When CaIn₅O₈ (#216) (at a pressure of 5 GPa) is calculated with SevenNet-0 (machine-learned potential), the volume is 14.2 Å³/atom.